DFT results

Calculations on Pb substituting for Ga in Ga2S2Te (I41md) (1 in 12) with DFT-LDA (remark: doubtful: it includes the strain energy of another functional's geometry) yield a substitutional energy of 1.83 eV.